Calculations on a Ga atom (bonded to 5 O; to 4 O without the defect; 3.57 Å from the defect) at interstitial H (charge -1; as H on metal; nearest metals Zn at 1.7 Å, Ga at 1.7 Å, Ga at 3.1 Å, In at 3.4 Å and In at 3.4 Å) in amorphous InGaZnO4 (a-InGaZnO4) with HSE06 on r2SCAN geometries (remark: such values missed their lab check; a learned potential made the glass; usually not the lowest form at this charge; includes a lasting rearrangement of the glass) yield a ⁷¹Ga quadrupole coupling constant (C_Q) of -15.6 MHz. With r2SCAN ΔSCF on r2SCAN+rVV10 geometries, we obtain for a C atom (in C2HO3Ru; bonded to O and Ru; one of 2 alike) of the adsorbed product of the step O-Ru(C5H5)(CO)2* + H2O → O-Ru(OH)(CO)2* + CpH (earlier: RuCpEt(CO)2 binds at O-H and loses Et as C2H6) on (101)-oriented α-cristobalite SiO2 with a single-silanol surface concentration of 4.9 × 10¹⁴ cm⁻² (adsorption density 0.61 nm⁻²) (remark: its lab check passed, but had no case like this; the product may have lower forms; less sure, as electrons probably drifted into a level that the hole pulls down) a C 1s binding energy (referenced to the vacuum level of the adsorbate-free surface, calibrated to one measured line) of 294.04 eV.